PBE+D3(BJ) gives $\mathrm{Bi_{Se}}$ (site 2 of 3) in Nb$_{2}$W$_{2}$S$_{5}$Se$_{3}$ (P3m1, #156) (1 in 9) a substitution energy E$_{sub}$ of 1.5 eV. SevenNet-l3i5 (machine-learned potential) gives $\mathrm{Hf_{Na}}$ in NaFeAs (P4/nmm, #129) (1 in 8) a substitution energy E$_{sub}$ of 0.1 eV. LDA predicts that $\mathrm{Zn_{Co}}$ in fluorite-type CoSi$_{2}$ (1 in 8) has a substitution energy E$_{sub}$ of 2.5 eV. r²SCAN predicts that $\mathrm{Mo_{Ti}}$ (site 1 of 3) in Ti$_{3}$NbCN$_{3}$ (R3m, #160) (1 in 12) (remark: doubtful: it includes the strain energy of another functional's geometry) has a substitution energy E$_{sub}$ of 3.2 eV. PET-OMat-S (machine-learned potential) predicts that As_{Te} (site 2 of 2) in S1 Se1 Te2 W2 (P3m1) (1 out of 8) (remark: doubtful: it includes the strain energy of another functional's geometry) has a substitution energy E$_{sub}$ of 0.2 eV. GGA-PBEsol predicts that Pt substituting for Co in NbCo2 (Fd-3m) (1 in 16) has a substitution energy E$_{sub}$ of -0.3 eV. PET-OMAD-S (machine-learned potential) predicts that $\mathrm{I_{Te}}$ in HfSiTe (P4/nmm, #129) (1 in 8) (remark: doubtful: it includes the strain energy of another functional's geometry) has a substitution energy E$_{sub}$ of 0.0 eV. GGA-PBEsol gives $\mathrm{Al_{Ir}}$ in TiIrO$_{4}$ (Cmmm, #65) (1 in 4) a substitution energy E$_{sub}$ of -5.8 eV. PET-MAD-S 1.6 (machine-learned potential) predicts that Ga substituting for Bi (site 2 of 2) in a sheet of ScBi2SbTe6 (1 in 4) has a substitution energy E$_{sub}$ of 0.2 eV. LDA predicts that $\mathrm{Bi_{Sn}}$ in TiSnSe$_{4}$ (P2/m, #10) (1 in 4) has a substitution energy E$_{sub}$ of 0.4 eV. SevenNet-0 (machine-learned potential) predicts that $\mathrm{Hg_{Al}}$ (next to 3 Ag, 6 Al and 3 Cu) in AgCu$_{2}$Al$_{2}$ (R3m, #160) (1 in 14) has a substitution energy E$_{sub}$ of 0.6 eV. r²SCAN predicts that $\mathrm{B_{Si}}$ in Si$_{2}$GeO$_{6}$ (C2, #5) (1 in 8) (remark: doubtful: it includes the strain energy of another functional's geometry) has a substitution energy E$_{sub}$ of 4.6 eV. GGA-PBE gives $\mathrm{Sc_{Ti}}$ in TiNbGe$_{4}$ (C2, #5) (1 in 5) a substitution energy E$_{sub}$ of -0.7 eV. optB88-vdW gives $\mathrm{Sb_{Te}}$ (site 1 of 5) in Hf$_{4}$Se$_{3}$Te$_{5}$ (P3m1, #156) (1 in 15) a substitution energy E$_{sub}$ of 1.5 eV. GGA-PBEsol predicts that $\mathrm{Br_{S}}$ (5-fold site) in a sheet of Sb$_{4}$S$_{3}$Te$_{3}$ (1 in 6) (remark: doubtful: it includes the strain energy of another functional's geometry) has a substitution energy E$_{sub}$ of 0.1 eV. MACE-MPA-0 (machine-learned potential) gives $\mathrm{Sn_{Nb}}$ in SbNbS$_{4}$ (P$\bar{6}$m2, #187) (1 in 4) (remark: doubtful: it includes the strain energy of another functional's geometry) a substitution energy E$_{sub}$ of 2.9 eV.